Computed values

## SrCaBN$_{2}$Cl (Pnma, #62)
an estimate of Ce³⁺'s light (r2SCAN+U ΔSCF and a learned potential's force constants) results
estimated Stokes shift of the Ce³⁺ emission: 0.44 eV
predicted full width at half maximum of each of the two Ce³⁺ emission sub-bands at 300 K: 273 meV